Simulation summary

Ag3AsSe4 [Pmn2_1, orthorhombic] / DFT (r2SCAN) / calculated direct gap E_g^dir: 0.34 eV
MoIn2O6 [P4_2/mnm, tetragonal] / hybrid DFT (HSE06) / calculated direct gap E_g^dir: 2.33 eV
InSbTe [Pnma, orthorhombic] / hybrid DFT (HSE06) / calculated direct gap E_g^dir: 1.02 eV
MgGeP2 [I-42d, tetragonal] / DFT (r2SCAN) / calculated direct gap E_g^dir: 1.74 eV [measured: MgGeP2 (sphalerite, F-43m): band gap = 2.0 eV]
CdPb3Se4 [Cmmm, orthorhombic] / hybrid DFT (HSE06) / calculated direct gap E_g^dir: 0.66 eV
Pb3SnTe4 [R3m] / hybrid DFT (HSE06) / calculated direct gap E_g^dir: 0.40 eV
rhombohedral PbNb2O6 [R3m] / hybrid DFT (HSE06) / calculated direct gap E_g^dir: 4.04 eV / calculated fundamental gap including spin–orbit effects: 3.97 eV
Zn2HgS3 [Cmc2_1, orthorhombic] / hybrid DFT (HSE06) / calculated direct gap E_g^dir: 2.24 eV
Ni2CdO4 [I4_1/amd, tetragonal] / r2SCAN+U / calculated direct gap E_g^dir: 0.59 eV / calculated fundamental gap including spin–orbit effects: 0.14 eV
Al2Ba3P4 [Pnma, orthorhombic] / HSEsol / calculated direct gap E_g^dir: 1.89 eV / calculated fundamental gap including spin–orbit effects: 1.88 eV / theoretical density: 4.11 g cm⁻³ / energy above the convex hull of competing phases: -15 meV per atom [measured: Al2Ba3P4 (orthorhombic): density = 4.042 g/cm³ (200 K, calculated from X-ray cell)]
InScTe3 [Cmc2_1, orthorhombic] / HSE06+D3 / calculated direct gap E_g^dir: 1.05 eV / theoretical density: 6.04 g cm⁻³ / energy above the convex hull of competing phases: 65 meV per atom
TmCa2SbO6 [R-3, rhombohedral] / hybrid DFT (HSE06) (remark: 4f levels left out) / calculated direct gap E_g^dir: 6.11 eV
Sr2Cu2ZnO2S2 [I4/mmm] / HSEsol / calculated direct gap E_g^dir: 2.50 eV / theoretical density: 5.60 g cm⁻³ / energy above the convex hull of competing phases: 34 meV per atom
BaSr3O4 [Pm-3m] / hybrid DFT (HSE06) / calculated direct gap E_g^dir: 3.93 eV
CoCdP2O7 [C2, monoclinic] / r2SCAN+U / calculated direct gap E_g^dir: 3.81 eV / calculated fundamental gap including spin–orbit effects: 3.79 eV
HfMgO3 [R3c, rhombohedral] / hybrid DFT (HSE06) / calculated direct gap E_g^dir: 6.94 eV / calculated fundamental gap including spin–orbit effects: 6.90 eV